We ran PBEsol on SnPtTe4 (P2/m) and found that its calculated bandgap energy is 0.00 eV.

When the (110) facet of NbWO<sub>4</sub> (niobium tungsten oxide) (I4<sub>1</sub>md, no. 109) (film thickness 9.8 Å) is calculated with HISS (remark: doubtful), the calculated bandgap energy is 0.60 eV.

When Li<sub>4</sub>Ge<sub>2</sub>S<sub>5</sub>O (Cm, no. 8) is calculated with PBEsol0, the calculated bandgap energy is 2.24 eV.

We ran vdW-DF on the (110) facet of Au<sub>3</sub>InSb<sub>2</sub> (gold indium antimonide) (I4/mmm, no. 139) (film thickness 11.2 Å) and found that its calculated bandgap energy is 0.00 eV.